DFT results

Formula	Symmetry	Functional	Remark	Alloy formation enthalpy from the I4/mmm parent compounds Cs₃H₂F and Na₃H₂F [meV per atom]
ordered Cs₁.₅Na₁.₅H₂F	No. 38	DFT (LDA)	doubtful: the cell and its end members may not have kept one structure	133.3